compound & space group & method & remark & formation energy per atom [eV/atom] \\
\hline
Mo3Ni5 & Pmm2 & WC & doubtful: it includes the strain energy of another functional's geometry & 0.04 \\